First-principles data

According to r2SCAN, Ru [P63/mmc] (in shear on (10-11) along [-12-10], other stresses relaxed) has a distance between the Ru-Ru neighbours that the load stretches most (at 0% shear strain) of 2.704 Å, a distance between the Ru-Ru neighbours that the load stretches most (at 1.4% shear strain) of 2.719 Å, a distance between the Ru-Ru neighbours that the load stretches most (at 3.5% shear strain) of 2.743 Å, a distance between the Ru-Ru neighbours that the load stretches most (at 7% shear strain) of 2.786 Å and a distance between the Ru-Ru neighbours that the load stretches most (at 10.5% shear strain) of 2.834 Å.